{"formula": "B4AsP3", "sg": "Cm", "xc": "HSE", "calculated E_gap [eV]": 1.7}
{"formula": "K2PBr5", "sg": "I4mm, No. 107", "xc": "DD-RSH-CAM", "calculated direct gap Eg,dir [eV]": 4.593}
{"formula": "RhMnCaP2", "sg": "I-4m2, No. 119", "xc": "MACE-MPA-0 (machine-learned potential)", "bulk elastic modulus [GPa]": 87}
{"formula": "BiNa2H", "sg": "I4mm, No. 107", "xc": "LDA", "electron effective mass m* [m_e]": 0.07}